Simulation summary

PET-OMAD-S (machine-learned potential) run on L12 NbRu3, uniaxially strained by +2% along [001] (remark: without LO-TO splitting) finished: maximum zone-center phonon frequency (no LO-TO splitting) = 214 1/cm